Simulation summary

PBEsol+DMFT run on ZrRuIrAl [Imm2] finished: maximum long-time d-shell magnetic moment in the paramagnetic phase = 0.050 μB, largest instantaneous d-shell moment m_inst = 1.418 μB
GGA-PBEsol run on Cd2SnPbGe2P2As2 [P1], +0.8% biaxial strain in the (100) plane finished: lowest q = 0 optical phonon frequency ν_opt (minus sign if imaginary) = 31.36 cm-1
PET-OMat-S (machine-learned potential) run on L21 MnFe2Si, biaxial ε∥ = +1.6%, (110) plane (remark: without LO-TO splitting) finished: highest Γ-point phonon frequency = 347 cm-1
r²SCAN+D4 run on Cd7S4TeSe2 [Cm] finished: E_f = -0.77 eV atom⁻¹